Crystal; Symmetry; System; Theory; Ionization potential [eV]
Rb2LiCoCl6; P-3m1; (11-20) surface, 6.8 Å film; r2SCAN+rVV10; 6.51
Tl2ZrBr6; -; thin (001)-oriented layer, with a thickness of about 12 Å, orientation given in the ordered crystal's own axes; N12-SX; 7.05
YCuSTe (100) surface; P21/c; 12.4 Å thick film; r2SCAN+rVV10; 4.38
BaGaAlTe4 (100) surface; P4/nbm; 12.6 Å thick film; HSE12; 6.09